one Se atom on free-standing graphene with a divacancy whose 4 rim atoms each carry one H, at the transition state for permeation | r²SCAN+rVV10 | total spin magnetic moment: 0.00 Bohr magnetons
interstitial hydrogen near the HfO2/Si(001) heterointerface, 0.2 Å into the Si from interface 1, the upper (001) face of Si against HfO2, bonded to 1 O at charge +1, bonded to 2 Hf at charge -1 | HSE06 (remark: one site in one model; its rebonding leaves an atom further out short of a bond) | integrated spin density in charge state 0: 1 Bohr magnetons | shortest interatomic distance from the H atom to a bonded neighbour, Si, charge state 0: 1.535 Å | IAO partial charge on H (charge state 0): -0.13 e | largest atomic Hirshfeld spin population, on Si, charge state 0: 0.43 Bohr magnetons
an N dangling bond (backed by three Ga) with Se in place of the N near the interface of Si3N4 on the polar faces of GaN, 1.1 Å into the GaN from interface 2, the N face, (000-1), of GaN against Si3N4 | HSE06 (remark: one site in one model) | integrated spin density in charge state 0: 0.00 Bohr magnetons | shortest interatomic distance from the Se atom to a bonded neighbour, Ga, charge state 0: 2.351 Å | IAO partial charge on Se (charge state 0): -0.09 e
O vacancy with added 2 F near the interface of SiO2 on the polar faces of 4H-SiC, depth 0.7 Å in a-SiO2 from interface 2, on C-face 4H-SiC (000-1) | HSE06 (remark: one site in one model; its depth differs with its charge) | integrated spin density in charge state -1: 1 Bohr magnetons | largest atomic Hirshfeld spin population, on C, charge state -1: 0.60 Bohr magnetons
missing O atom near the interface of amorphous ZrO2 with amorphous SiO2, a-ZrO2 side, 0.6 Å from interface 2, local coordination 1 Si + 2 Zr | HSE06 (remark: one site in one model) | integrated spin density in charge state -2: 0.00 Bohr magnetons | shortest Si–Zr separation across the vacancy, charge state -2: 2.86 Å
near-interface V_N–F defect in the Al2O3/Al0.25Ga0.75N(0001) stack, 4.0 Å inside Al0.25Ga0.75N from interface 1, Al2O3/Al0.25Ga0.75N on the (0001) Ga face | HSE06 (remark: one site in one model) | integrated spin density in charge state 0: 0.00 Bohr magnetons | shortest interatomic distance from the F atom to a bonded neighbour, Al, charge state 0: 1.778 Å | IAO partial charge on F (charge state 0): -0.48 e
N-for-O substitution with extra F near the interface of a-SiO2 capping a-InGaZnO4 (model 2), depth in a-InGaZnO4 = 1.5 Å, relative to interface 1 | HSE06 (remark: one site in one model) | integrated spin density in charge state -1: 1 Bohr magnetons | largest atomic Hirshfeld spin population, on N, charge state -1: 0.82 Bohr magnetons
nitrogen on the oxygen site near the interface of a-HfO2 on a-InGa3Zn2O8, a-HfO2 side, 1.9 Å from interface 1, local coordination 3 Hf + 1 Zn | HSE06 (remark: one site in one model) | integrated spin density in charge state -1: 0.00 Bohr magnetons | shortest interatomic distance from the N atom to a bonded neighbour, Zn, charge state -1: 2.015 Å | IAO partial charge on N (charge state -1): -1.01 e
an As vacancy near the interface of Al2O3 on cation-terminated In0.5Ga0.5As(001), 2.0 Å into the In0.5Ga0.5As from interface 1, the upper cation-terminated (001) face of In0.5Ga0.5As against Al2O3, at a site bonded to 2 Ga + 2 In | HSE06 (remark: one site in one model) | integrated spin density in charge state -1: 0.00 Bohr magnetons | shortest Ga–In separation across the vacancy, charge state -1: 2.77 Å
V_O + H near the Si4O5N2/Si(001) interface, depth in a-Si4O5N2 = 0.6 Å, relative to interface 1 | HSE06 (remark: one site in one model) | integrated spin density in charge state +1: 0.00 Bohr magnetons | shortest interatomic distance from the H atom to a bonded neighbour, Si, charge state +1: 1.476 Å | IAO partial charge on H (charge state +1): -0.20 e
a Ge vacancy near the interface of SiO2 on Si0.5Ge0.5(001) strained to Si, 2.1 Å into the Si0.5Ge0.5 from interface 1, at a site bonded to 2 Ge + 2 Si | HSE06 (remark: one site in one model; the defect moves or rebonds away from this site; the carrier is trapped on other atoms nearby; its rebonding leaves an atom further out short of a bond) | integrated spin density in charge state -1: 1 Bohr magnetons | R_min(Si-Si) across the vacancy (charge -1): 2.40 Å | largest atomic Hirshfeld spin population, on Ge, charge state -1: 0.44 Bohr magnetons
near-interfacial V_O defect with one H atom added, a-HfO2 on a-Al2O3, depth in a-Al2O3 = 5.0 Å, relative to interface 1 | HSE06 (remark: one site in one model; the passivant doesn't stay bonded at the defect) | integrated spin density in charge state +2: 1 Bohr magnetons | shortest interatomic distance from the H atom to a bonded neighbour, O, charge state +2: 0.961 Å | IAO partial charge on H (charge state +2): 0.36 e | largest atomic Hirshfeld spin population, on Al, charge state +2: 0.28 Bohr magnetons
F at the S site of monolayer PdS2 in the pentagonal phase (free-standing) | HSE06 (remark: such sites, shapes and spins missed their lab check) | overall spin moment when the charge is -1: 0.0 Bohr magnetons | d_NN(F–Pd), q = -1: 2.08 Å | net Bader charge of F in the -1 charge state: -0.68 e
Ta on Hf's site near the interface of monoclinic HfO2(001) on amorphous SiO2, 1.0 Å into the monoclinic HfO2 from interface 2, at a site bonded to 7 O | HSE06 (remark: one site in one model) | integrated spin density in charge state 0: 1 Bohr magnetons | shortest interatomic distance from the Ta atom to a bonded neighbour, O, charge state 0: 1.907 Å | IAO partial charge on Ta (charge state 0): 1.62 e | largest atomic Hirshfeld spin population, on Ta, charge state 0: 0.68 Bohr magnetons
Fe replacing In, plus added H, near the interface of an amorphous HfO2 layer on amorphous In2O3, depth in a-In2O3 = 3.0 Å, relative to interface 1 | HSE06 (remark: one site in one model) | integrated spin density in charge state +1: 5 Bohr magnetons | largest atomic Hirshfeld spin population, on Fe, charge state +1: 4.23 Bohr magnetons
Se at the site of a nitrogen dangling bond with three Ga neighbours, near the interface of SiO2 grown on the polar faces of GaN, 1.0 Å inside GaN from interface 2, SiO2/GaN on the (000-1) N face | HSE06 (remark: one site in one model) | integrated spin density in charge state 0: 0.00 Bohr magnetons | shortest interatomic distance from the Se atom to a bonded neighbour, Ga, charge state 0: 2.329 Å | IAO partial charge on Se (charge state 0): 0.02 e
V_N defect in the interface region of HfO2 on GaN(0001), 6.2-Å depth in GaN relative to interface 2, (000-1) (N-polar) GaN face adjoining HfO2, bonded to 4 Ga atoms | HSE06 (remark: one site in one model) | integrated spin density in charge state +2: 1 Bohr magnetons | R_min(Ga-Ga) across the vacancy (charge +2): 3.47 Å | largest atomic Hirshfeld spin population, on Ga, charge state +2: 0.16 Bohr magnetons
missing O atom near the interface of amorphous La2O3 with amorphous SiO2, interface 2, depth 5.8 Å into a-La2O3, 3 lanthanum neighbors | HSE06 (remark: one site in one model) | integrated spin density in charge state +1: 1 Bohr magnetons | R_min(La-La) across the vacancy (charge +1): 3.63 Å | largest atomic Hirshfeld spin population, on La, charge state +1: 0.24 Bohr magnetons
sulfur vacancy with an added hydrogen atom near the interface of amorphous SiO2 deposited on monolayer MoS2, at a depth of 1.5 Å in single-layer MoS2 from interface 1 | HSE06+D3(BJ) (remark: one site in one model) | integrated spin density in charge state -1: 2 Bohr magnetons | shortest interatomic distance from the H atom to a bonded neighbour, Mo, charge state -1: 2.033 Å | IAO partial charge on H (charge state -1): -0.20 e | largest atomic Hirshfeld spin population, on Mo, charge state -1: 0.65 Bohr magnetons
V_O near the a-Al2O3/β-Ga2O3(-201) interface, interface 1, depth 3.4 Å into a-Al2O3, 3 aluminum neighbors | HSE06 (remark: one site in one model) | integrated spin density in charge state 0: 0.00 Bohr magnetons | R_min(Al-Al) across the vacancy (charge 0): 2.56 Å
interstitial hydrogen near the Si(001)/SiO2 interface (model 2), interface 1, 1.3 Å deep in Si, 2 bonded Si neighbours when charged +1, 1 when charged -1 | HSE06 (remark: one site in one model) | integrated spin density in charge state +1: 0.00 Bohr magnetons | shortest interatomic distance from the H atom to a bonded neighbour, Si, charge state +1: 1.638 Å | IAO partial charge on H (charge state +1): -0.12 e
Ge dangling bond (backed by three Si) with N in place of the Ge near the interface of SiO2 on relaxed Si0.75Ge0.25(001), depth in Si0.75Ge0.25 = 0.6 Å, relative to interface 2 | HSE06 (remark: one site in one model) | integrated spin density in charge state -2: 0.00 Bohr magnetons | shortest interatomic distance from the N atom to a bonded neighbour, Si, charge state -2: 1.639 Å | IAO partial charge on N (charge state -2): -1.13 e
O vacancy near the SiO2/polar-Al0.25Ga0.75N interfaces, 3.6 Å into amorphous SiO2 from interface 1 (metal-polar Al0.25Ga0.75N(0001)/SiO2), site bonded to 2 Si | HSE06 (remark: one site in one model) | integrated spin density in charge state 0: 0.00 Bohr magnetons | R_min(Si-Si) across the vacancy (charge 0): 2.73 Å
Si vacancy near the Al2O3/Si(001) interface, 1.8 Å into the Si from interface 2, the lower (001) face of Si against Al2O3, at a site bonded to 4 Si | HSE06 (remark: one site in one model; the carrier is trapped on other atoms nearby) | integrated spin density in charge state -1: 1 Bohr magnetons | R_min(Si-Si) across the vacancy (charge -1): 2.27 Å | largest atomic Hirshfeld spin population, on Si, charge state -1: 0.57 Bohr magnetons
a Ge vacancy near the interface of GeO2 on Ge(001), 8.4 Å into the Ge from interface 2, at a site bonded to 4 Ge | HSE06 (remark: one site in one model) | integrated spin density in charge state 0: 0.00 Bohr magnetons | R_min(Ge-Ge) across the vacancy (charge 0): 3.16 Å
interstitial C near the interface of Al2O3 on 4H-SiC(0001), 0.6 Å into the amorphous Al2O3 from interface 2, the C face, (000-1), of 4H-SiC against Al2O3, bonded to 1 C + 1 O at charge +2, bonded to 1 Al + 1 C + 1 O at charge -4 | HSE06 (remark: one site in one model) | integrated spin density in charge state +1: 1 Bohr magnetons | shortest interatomic distance from the C atom to a bonded neighbour, O, charge state +1: 1.221 Å | IAO partial charge on C (charge state +1): 0.31 e | largest atomic Hirshfeld spin population, on C, charge state +1: 0.53 Bohr magnetons
free-standing 1H-MoS2 monolayer with one top-face S monovacancy and a single Cl atom on the sheet, from-above landing site | RPBE-D3(0) on r²SCAN+rVV10 geometries | total spin magnetic moment: 1 Bohr magnetons
N replacing O, plus added H, near the interface of an amorphous Al2O3 layer on amorphous In3GaZn2O8, depth in a-In3GaZn2O8 = 0.1 Å, relative to interface 1 | HSE06 (remark: one site in one model) | integrated spin density in charge state 0: 0.00 Bohr magnetons
O interstitial near the amorphous Al2O3/bixbyite In2O3(001) interface, 0.0 Å into the amorphous Al2O3 from interface 2, bonded to 1 Al + 1 In + 1 O at charge +2, bonded to 4 In at charge -2 | HSE06 (remark: one site in one model; the defect moves or rebonds away from this site; its depth differs with its charge) | integrated spin density in charge state -1: 1 Bohr magnetons | shortest interatomic distance from the O atom to a bonded neighbour, In, charge state -1: 2.154 Å | IAO partial charge on O (charge state -1): -0.82 e | largest atomic Hirshfeld spin population, on O, charge state -1: 0.57 Bohr magnetons
N on O's site with added H near the interface of amorphous Al2O3 on ZnO(11-20), depth in ZnO = 2.3 Å, relative to interface 1 | HSE06 (remark: one site in one model) | integrated spin density in charge state 0: 0.00 Bohr magnetons
F_Te defect in a free-standing GaTe monolayer | HSE06 (remark: such sites, shapes and spins missed their lab check) | overall spin moment when the charge is -1: 0.0 Bohr magnetons | d_NN(F–Ga), q = -1: 1.92 Å | net Bader charge of F in the -1 charge state: -0.82 e
one F atom on free-standing monolayer 1H-WSe2 with one Se vacancy in the upper face, at the transition state for passing through | rev-vdW-DF2 on r²SCAN+rVV10 geometries (remark: bonds of the sheet break open) | total spin magnetic moment: 1 Bohr magnetons